Within HSE06, an intermetallic MgTi2Ir2(100) slab (P4/mbm, #127) (11.1-Å-thick slab) is found to have a calculated band gap of 0.00 eV.
Within HISS, intermetallic VWIr2 (Imma, #74) is found to have a calculated band gap of 0.00 eV.
In the lab, bulk Ca2SnO4 (Pbam) shows a band gap of 5.05 eV. a calcium orthostannate(100) slab (Pbam, #55) (5.7-Å-thick slab) was studied in HSE12s, where its calculated band gap equals 2.95 eV.
an intermetallic Zr4FeCu3(110) slab (P4/mmm, #123) (6.8-Å-thick slab) was studied in r²SCAN, where its calculated band gap equals 0.00 eV.
The (11-20) surface of NaAcPo2 (R-3m) (7.2 Å film) was studied in HSE06, where its calculated band gap equals 1.33 eV.
A two-dimensional crystal of GeBi2S4 (R-3m, #166) (2 monolayers) was studied in optB86b-vdW, where its calculated band gap equals 0.85 eV.
Within evGW0@r2SCAN, Rb2ZrBr6 (rubidium zirconium bromide) (Fm-3m, #225) is found to have a calculated band gap of 5.53 eV.
Within MS-PBEl, La6AlTe2 (P-62m) is found to have a calculated band gap of 0.00 eV.
intermetallic MnAg4Au4Cu2 (Cm, #8) was studied in LDA, where its calculated band gap equals 0.00 eV.
Within vdW-DF2, an intermetallic La2PdCu(010) slab (Amm2, #38) (5.9-Å-thick slab) is found to have a calculated band gap of 0.00 eV.
The (100) surface of Pb2HfRuO6 (I4/m) (8.5 Å film) was studied in HSE06, where its calculated band gap equals 1.65 eV.
Within HSE12s, intermetallic PtCu4 (I4/mmm, #139) is found to have a calculated band gap of 0.00 eV.
The (010) surface of Mg2HgS3 (Fdd2) (6.1 Å film) was studied in GW (G₀W₀@PBEsol), where its calculated band gap equals 4.27 eV.
In the lab, CdSe (phase not stated) shows a band gap of 1.74 eV (direct, approximate). Within GAM, CdSe (P42/mnm) is found to have a calculated band gap of 0.59 eV.
Within PBEsol, an intermetallic YNi4Ga2Al(10-10) slab (R-3m, #166) (3.5-Å-thick slab) is found to have a calculated band gap of 0.00 eV.
Within HSE06, Be2Cu4SnGeS8 (C2, #5) is found to have a calculated band gap of 2.03 eV.
SrMnGe (strontium manganese germanide) (P4/nmm, #129) was studied in EV93, where its calculated band gap equals 0.00 eV.
an intermetallic Co2Cu5(11-20) slab (R-3m, #166) (6.2-Å-thick slab) was studied in r²SCAN, where its calculated band gap equals 0.00 eV.
an intermetallic TiNb2Mo3(110) slab (P4/mmm, #123) (6.7-Å-thick slab) was studied in HSE06, where its calculated band gap equals 0.00 eV.
Within HSE06, AuSn5P4 (I4/mmm) is found to have a calculated band gap of 0.00 eV.
Within LDA+SOC, CsCl-type neptunium arsenide is found to have a calculated band gap of 0.00 eV.
an intermetallic HfZrSn(001) slab (P4/nmm, #129) (7.9-Å-thick slab) was studied in HSE03, where its calculated band gap equals 0.00 eV.
Within r2SCAN+SOC, Y4Au4Si3Ge (Cm) is found to have a calculated band gap of 0.00 eV.
Within PBEsol, the (100) surface of TaNiP (Pnma) (9.1 Å film) is found to have a calculated band gap of 0.00 eV.
Within LDA, TiMoSeTe3 (C2/m, #12) is found to have a calculated band gap of 0.00 eV.
Within HSE06, a (110)-oriented film of intermetallic TiV2Mo (ca. 9 Å thick, outermost titanium exchanged for hafnium) is found to have a calculated band gap of 0.00 eV.
The (110) surface of FrTlCl3 (Fm-3m) (11.7 Å film) was studied in HSE06, where its calculated band gap equals 1.98 eV.
As measured, bulk TeO2 (α, P41212) has an optical gap of 3.75 eV. a tellurium dioxide(010) slab (Ima2, #46) (13.1-Å-thick slab) was studied in HSE06, where its calculated band gap equals 3.83 eV.
Within HSE06, an intermetallic Ca2PdCuAl4(010) slab (Amm2, #38) (6.2-Å-thick slab) is found to have a calculated band gap of 0.00 eV.
InAl5SbAs5 (Pmm2) was studied in HSE06, where its calculated band gap equals 1.21 eV.
Within HISS, the (110) facet of AgSnSb (silver tin antimonide) (F-43m, #216) (4.8-Å-thick slab) is found to have a calculated band gap of 0.00 eV.
a perovskite ScVO3(001) slab (10.0-Å-thick slab) was studied in HSE06, where its calculated band gap equals 2.26 eV.